First-principles data

Task: estimate the evGW0@r2SCAN result for Al2Te3 [No. 109].
Answer: calculated Eg^dir 3.242 eV
When Al2Te3 (hexagonal, P63mc) is measured, the band gap is 2.3 eV.